Simulation summary

Compound & System & Theory & Remark & Mean F-Ti ICOHP for added F bonded to 1 Ti [eV] & Mean F-Ti bond order (ICOBI) for added F bonded to 1 Ti \\
\hline
otherwise bare anatase TiO$_{2}$(101) slab carrying 7.8 adsorbed HF per nm² & 1.16 nm² slab cell & r2SCAN+rVV10 & a rebuilt layer, which a real surface needn't reach; from a provisional projection & -5.22 & 0.73 \\